DFT results

We ran scalar-relativistic PBE0 on an isolated pair of neutral H and Sn atoms (lowest electronic state found, head-on collision, by centre-of-mass energy) (remark: not checked against measurements) and found that its distance of closest approach (at 1 eV) is 1.238 Å, its distance of closest approach (at 3 eV) is 1.154 Å, its distance of closest approach (at 10 eV) is 0.984 Å, its distance of closest approach (at 30 eV) is 0.768 Å, its distance of closest approach (at 100 eV) is 0.527 Å and its distance of closest approach (at 300 eV) is 0.3547 Å.
When the aqueous oxidation of the Si-Si bond of SiH3-SiH3 (a cluster model of silicon) by H2O2 with F⁻ (stepwise oxidation mechanism, with 3 additional explicit waters, etchant as a preformed complex at 1 M) is calculated with B3LYP-D4/C-PCM (remark: this method missed its lab check), the Gibbs energy rise at 25 °C (between the two points that set ωB97M-V's barrier) is 99.7 kJ/mol.
We ran LAK + Boltzmann transport with a constant mean free path on intermetallic SrNi4Sn2 (space group I4/mcm, No. 140) (relaxed using the r2SCAN functional) (remark: the same calculation in r2SCAN missed its lab check) and found that its apparent carrier density from the size of the mean Hall coefficient at 295 K is 5.83 ×10²² cm⁻³ and its Hall mobility at 295 K per nm of mean free path is 0.718 cm²/(V s).
When the reaction HF* → F* + H* on Al-terminated θ-CuAl2(001) precovered with 10.9 F per nm² (surface cell area 1.46 nm²) is calculated with harmonic transition-state theory on r²SCAN+rVV10//rev-vdW-DF2 (remark: the same calculation in rev-vdW-DF2 missed its lab check on clean surfaces' barriers; the surface itself rearranges; the layer has a lower arrangement that the search missed; the barrier may be too high, as the path starts above the reactants' lowest state; counts from the reactant's rearranged layer; the top may be too high, as its layer is in a higher form than the reactant's; the search may have missed a lower arrangement of the layer; may include a further rebuilding of the surface; the saddle is mainly another motion than the bond's breaking), the log10 of the backward rate constant in s⁻¹ (300 °C, per site at unit coverages) is -20.6.
We ran DFT (PBEsol) on tetragonal (P42/nmc) HfO2 with Gd on 6.25% of the cation sites and Ta on 6.25% of the cation sites (stress-free, one quasi-random Hf28Gd2Ta2O64 cell) (remark: not checked against measurements; the tetragonal cell is distorted, and is tetragonal only on average) and found that its shortest edge of the pseudocubic cell is 5.074 Å, its middle edge of the pseudocubic cell is 5.074 Å and its longest edge of the pseudocubic cell is 5.186 Å.
We ran r²SCAN+rVV10 on epitaxial Zn strained to the in-plane lattice of Mg(0001) and found that its biaxial misfit strain (positive if stretched) (against its own hcp (0001)) is 22.4 % and its biaxial misfit strain (positive if stretched) (against fcc (111) at the same volume per atom) is 16.8 %.
We ran rev-vdW-DF2 on TaCl5/Al3Ta(110) (Al-terminated) (remark: this method missed its lab check on binding energies) and found that its harmonic free energy of adsorption at 10 Pa (200 °C) is -0.93 eV, its harmonic free energy of adsorption at 10 Pa (300 °C) is -0.66 eV and its harmonic free energy of adsorption at 10 Pa (400 °C) is -0.39 eV.
We ran ωB97M-V//ωB97X-D3(BJ) on the gas-phase ion-pair formation e⁻ + BCl2Br → BClBr⁺ + Cl⁻ + e⁻ (remark: not checked against measurements) and found that its thermochemical threshold energy at 0 K is 8.66 eV.
When the reaction Hf(NEtMe)4 → Hf(NEtMe)3* + NEtMe* (Hf(NEtMe)4 = tetrakis(ethylmethylamido)hafnium) on clean Pt(111) (1.07 nm² supercell) is calculated with optB88-vdW//r²SCAN+rVV10 (remark: r2SCAN+rVV10 missed its lab check on barriers; crowded by its periodic images; its electronic state is in doubt; the saddle may be that of another motion), the activation barrier (from the adsorbed state) is 0.65 eV and the transition-state energy (relative to the separated reactants) is -3.00 eV.
When low-density amorphous InGaZnO4 (5.53 g/cm³) with one O atom replaced by F (site bonds in the undoped host: Ga–O 1.86 Å, Zn–O 1.96 Å, In–O 2.11 Å, EF = E_VBM + Eg, atomic references ½F2 and ½O2) is calculated with DFT (r2SCAN) (remark: a learned potential made the glass; not checked against measurements; one site in one model; in a larger cell the conduction band may take its electrons; includes a lasting rearrangement of the glass), the formation energy (charge -1) is -0.29 eV.
We ran r²SCAN ΔSCF on r²SCAN+rVV10 geometries on a Si atom (in a molecule with no bond to the surface; bonded to 3 O and C) of intact adsorbed Si(nPr)(OMe)3 on a-SiO2 (4.1 Si-CH3/nm²) (0.69 nm⁻² coverage) (remark: not checked against measurements; one small patch, and a learned potential made the glass) and found that its core-level Si 2p3/2 binding-energy shift (relative to Si bonded to 3 O and C in gaseous Si(nPr)(OMe)3) is -0.70 eV, its initial-state part of the Si 2p3/2 shift (relative to Si bonded to 3 O and C in gaseous Si(nPr)(OMe)3) is -0.08 eV and its final-state (screening) part of the Si 2p3/2 shift (relative to Si bonded to 3 O and C in gaseous Si(nPr)(OMe)3) is -0.62 eV.
When In_{As} in monoclinic As2Te3 (4i lattice site, nearest-neighbour shell of 6 Te atoms, mean separation 2.87 Å) is calculated with DD-RSH-CAM, the distance from the In atom to its nearest neighbour, Te (charge 0) is 2.88 Å and the displacement of the In atom from the lattice site (charge 0) is 0.21 Å.
We ran DFT (r2SCAN) on Fe-doped polar orthorhombic HfO2 (Pca2₁) with Fe on 12.5% of cation sites and charge-compensating vacancies on 3.12% of O sites (stress-free, one Hf28Fe4O62 SQS, monodomain, 1 = long axis, 3 = polarization direction with fluorite as the nonpolar reference) (remark: not checked against measurements) and found that its piezoelectric constant d33 is -1.8 pm/V, its piezoelectric constant d31 is -4.6 pm/V, its piezoelectric constant d32 is -1.7 pm/V, its piezoelectric constant d15 is -3.3 pm/V, its piezoelectric constant d24 is 5.4 pm/V and its piezoelectric constant d33,f of a clamped film (along c) is -3.34 pm/V.
When Ir (space group Fm-3m, No. 225) (sheared along [11-2] on (111), cell otherwise free to relax) is calculated with DFT (r2SCAN) (remark: past the first instability in r2SCAN), the stiffness of the softest long-wavelength acoustic wave (at 12.2% shear strain) is 57.8 GPa.
When a C atom (in C4H10AlO; bonded to 3 H and C; one of 2 alike) of the adsorbed product of the step N-H* + AlMe2(OiPr) → N-AlMe(OiPr)* + CH4 on (0001) face of beta-Si3N4 bearing 6.0 NH2 and 6.0 NH species per square nanometre (0.67 nm⁻² coverage) is calculated with r²SCAN+rVV10 (remark: the product may have lower forms), the bond length C-H is 1.09 Å, the bond length C-C is 1.53 Å and the height above the adsorbate-free surface's top heavy atom is 2.2 Å.
When the reaction of aqueous OH⁻ with Si(OSiH3)2(SiH3)-H (a cluster model of the native oxide on silicon) that breaks the Si-H bond (3 extra explicit H2O, [etchant] = 1 M, associative pathway) is calculated with ωB97M-V/C-PCM//B3LYP-D4 (remark: this method missed its lab check; the change with temperature is unreliable), the log10 of the Eyring rate per bond in s⁻¹ (80 °C, 1 mol/L of etchant) is 5.1.
When the reaction Si-C + H2O → Si-OH + H-C of one molecule with one Si-C bond in amorphous hydrogenated silicon carbonitride (a-SiCN:H) containing 21 at.% hydrogen (Si46N32C26H28 model) (attack on Si bonded to 2 N and 2 C, cleaving one typical 1.9 Å bond to C that carries 2 H and 2 Si, at 107°, 110° and 112° to that bond) is calculated with r²SCAN+rVV10 (remark: not checked against measurements; the glass is a bond-switching model; other bonds change too; this glass's gap and easiest reactions may be those of defects), the energy of the molecule beside the bond before it reacts (relative to the free gas and the empty glass) is 0.85 eV.
When an O atom (bonded to 1 In, 1 Ga and 1 Zn; to 1 In, 1 Ga and 2 Zn without the defect; 3.18 Å from the defect) at an O vacancy (charge 0; the missing O was bonded to 2 In and 1 Ga; nearest metals Ga at 1.6 Å, In at 1.7 Å, In at 2.2 Å, Zn at 2.7 Å and Ga at 2.7 Å) in amorphous mixed oxide of indium, gallium and zinc in the atomic proportions 1:3:2 is calculated with LAK on r²SCAN geometries (remark: such values missed their lab check; a learned potential made the glass), the quadrupole coupling C_Q of ¹⁷O is 4.34 MHz.
When t-Hf0.5Zr0.5O2 (space group P42/nmc) co-doped with 6.25% La and 6.25% Sc on cation sites plus 3.12% compensating V_O per O site (zero external stress, random alloy modelled by one Hf14Zr14La2Sc2O62 SQS) is calculated with DFT (PBEsol) (remark: the same calculation in r2SCAN+rVV10 missed its lab check; the polar phase is strongly distorted), the energy relative to the polar Pca21 phase is -2.5 meV per formula unit.
When the reaction Ru(PhEt)(chd)* + O* → Ru(cyclo[CH2CHCHCHCHCH])(PhEt)* + OH* on Ru(0001) precovered with 5.0 O per nm² (1.59 nm² cell, PhEt: ethylbenzene, chd: 1,3-cyclohexadiene) is calculated with harmonic transition-state theory on optB88-vdW//rev-vdW-DF2 (remark: the same calculation in rev-vdW-DF2 missed its lab check on clean surfaces' barriers; may be too fast, as any rise to the separated fragments isn't counted), the log10 of the forward rate constant in s⁻¹ (200 °C, per site at unit coverages) is -5.8, the log10 of the forward rate constant in s⁻¹ (300 °C, per site at unit coverages) is -2.4 and the log10 of the forward rate constant in s⁻¹ (400 °C, per site at unit coverages) is 0.0.
When the N_{O}–H_{i} complex in B1 MgO (charge 0, C3v symmetry, local vibrational mode: the highest of 2, mainly a stretch of N-H) is calculated with DFT (r2SCAN), the share of the mode's kinetic energy (on the defect's H) is 0.93, the share of the mode's kinetic energy (on the defect's N) is 0.07 and the angle of the motion from a ⟨111⟩ direction (for the defect's H) is 0 degrees.
When the P_{N}–P_{N} complex in alpha-GaN (minimum-energy configuration at every charge state) is calculated with DFT (r2SCAN) (remark: not checked against measurements), the relaxation volume (charge +2, Fermi level at the valence band top) is 27.3 Å³, the relaxation volume (charge +2, Fermi level at the conduction band bottom) is 38.8 Å³, the slope of the formation energy with tensile biaxial strain in the (001) plane (charge +2, Fermi level at the valence band top) is -424 meV/%, the slope of the formation energy with tensile strain under uniaxial stress along [100] (charge +2, Fermi level at the valence band top, minimum over orientations) is -226 meV/% and the slope of the formation energy with tensile strain under uniaxial stress along [100] (charge +2, Fermi level at the valence band top, maximum over orientations) is 22 meV/%.
We ran rev-vdW-DF2 on r²SCAN+rVV10 geometries on one Sr atom on defect-free freestanding single-layer 1T-PtSe2 (remark: not checked against measurements; may not be converged) and found that its barrier to pass through the sheet from where it lands is 2.47 eV.
When the aqueous cleavage of the Ge-Si bond of Ge(OH)2F-SiH3 (a cluster model of SiGe) by HF2⁻ (3 further explicit waters, etchant at 1 mol/L, an alternative to the lowest path found, associative path) is calculated with LC-ωPBE-D3(BJ)/SMD//B3LYP-D4 (remark: this method missed its lab check; ωB97M-V's barriers for Ge and SiGe are far above those from measured etch rates), the Gibbs energy barrier at 25 °C (largest rise from the reactants or any minimum reached first) is 176.0 kJ/mol.